Computed values

Task: estimate the transition-state theory on rev-vdW-DF2//r2SCAN+rVV10 result for the reaction MoO2Cl* + H2 → MoHOCl(OH)* on AlN(0001) with 0.75 ML NH2 and 0.25 ML NH3 on the surface Al atoms, after the reaction N-H* + MoO2Cl2 → N-MoO2Cl* + HCl (surface cell area 1.00 nm², p = 10 Pa) (remark: not checked against measurements; the polar slab has an unscreened field; the precursor's own reaction is doubtful; the reference surface relaxed to a lower form; with estimated vibrations).
Answer: log10 of the rate constant from the adsorbed state in s⁻¹ at 250 °C -6.4

Q: What does transition-state theory on rev-vdW-DF2//r2SCAN+rVV10 give for the reaction O-[C4H12NSi]* + HfI4 → O-HfI3* + [C4H12NSi]I at a full inhibitor layer of bis(dimethylamino)dimethylsilane (bound by SiMe2(NMe2)2 + H* → SiC4H12N* + C2H7N; 1.7 per nm²) on amorphous HfO2 film surface with an areal OH density of 6.7/nm² (surface cell area 1.19 nm², p = 10 Pa) (remark: not checked against measurements; an unconfirmed saddle; one patch of a glass that a learned potential made; with estimated vibrations)?
A: The log10 of the rate constant from the adsorbed state in s⁻¹ at 250 °C is -6.2.

Task: estimate the transition-state theory on ωB97M-V//r2SCAN+rVV10 result for the reaction N-H* + Ru(tmm)(CO)3 → N-Ru(CO)3(tmm·H)* (Ru(tmm)(CO)3 = tricarbonyl(trimethylenemethane)ruthenium) at a full inhibitor layer of butyltrihydroxysilane (bound by Si(nBu)(OH)3 + NH2* → SiC4H11O3* + NH3; 3.4 per nm²), less one molecule per cell, on a-Si3N4 with 4.3 NH2/nm² and 4.3 NH/nm² (surface cell area 1.16 nm², p = 10 Pa) (remark: not checked against measurements; its edge-sharing tetrahedra may be unusually reactive; one patch of a glass that a learned potential made; the reference layer relaxed to a lower form; the slab has a lower form; with estimated vibrations).
Answer: log10 of the rate constant from the adsorbed state in s⁻¹ at 250 °C -7.0

Q: What does transition-state theory on HSE06-D3(BJ)//r2SCAN+rVV10 give for the reaction O-[C3H9Si]* + CoCp2 → O-Co(C5H5)* + [C3H9Si]C5H5 (CoCp2 = bis(cyclopentadienyl)cobalt) at a full inhibitor layer of (dimethylamino)trimethylsilane (bound by SiMe3(NMe2) + H* → SiC3H9* + C2H7N; 2.8 per nm²), less one molecule per cell, on amorphous SiO2 film surface with an areal OH density of 4.1/nm² (surface cell area 1.45 nm², p = 10 Pa) (remark: not checked against measurements; a structure isn't fully relaxed; from a constrained structure, not a true saddle; one patch of a glass that a learned potential made; the slab has a lower form; with estimated vibrations)?
A: The log10 of the rate constant from the adsorbed state in s⁻¹ at 250 °C is -23.3.

Q: What does transition-state theory on optB88-vdW//r2SCAN+rVV10 give for the reaction HexSH → SH* + C6H13* (HexSH = hexanethiol) on clean TiN(100) surface (surface cell area 1.16 nm², p = 10 Pa) (remark: r2SCAN+rVV10 missed its lab check on sticking probabilities; crowded by its periodic images; with estimated vibrations)?
A: The log10 of the rate constant from the adsorbed state in s⁻¹ at 250 °C is 3.6.

Task: estimate the transition-state theory on rev-vdW-DF2//r2SCAN+rVV10 result for the reaction Mo(NtBu)2(NMe2)2 → Mo(NtBu)(NMe2)2* + NtBu* (Mo(NtBu)2(NMe2)2 = bis(tert-butylimido)bis(dimethylamido)molybdenum) on bare C54 TiSi2(001) surface (surface cell area 1.57 nm², p = 10 Pa) (remark: this method missed its lab check on sticking probabilities; a lower path may exist; includes a rearrangement of the surface; other bonds change too; the adsorbed molecule has a nearly broken bond; the slab has a lower form; with estimated vibrations).
Answer: log10 of the rate constant from the adsorbed state in s⁻¹ at 250 °C 12.6

Q: What does transition-state theory on rev-vdW-DF2//r2SCAN+rVV10 give for the reaction O-[C6H11]* + MoCl5 → O-MoCl4* + [C6H11]Cl at a full inhibitor layer of 3-hexyne (bound by hexyne + H* → C6H11*; 2.7 per nm²) on amorphous MoO3 with an OH density of 4.1 nm⁻², as a model of native Mo oxide (surface cell area 1.46 nm², p = 10 Pa) (remark: not checked against measurements; a structure isn't fully relaxed; from a constrained structure, not a true saddle; one patch of a glass that a learned potential made; with estimated vibrations)?
A: The log10 of the rate constant from the adsorbed state in s⁻¹ at 400 °C is -8.7.

Q: What does transition-state theory on optB88-vdW//r2SCAN+rVV10 give for the reaction H2 → H* + H* (with one H going to the surface's O) on W(110), with half a layer of O in threefold hollows (2×1) (1.13 nm² cell, gas at 10 Pa) (remark: r2SCAN+rVV10 missed its lab check on barriers; a lower path may exist; with estimated vibrations)?
A: The log10 of the rate constant from the adsorbed state in s⁻¹ at 250 °C is 1.0.